First-principles data

compound, space group, functional, remark, heat of formation [eV/atom]
Ba4Ti4P7N, I-42m, LDA, doubtful: it includes the strain energy of another functional's geometry, -1.18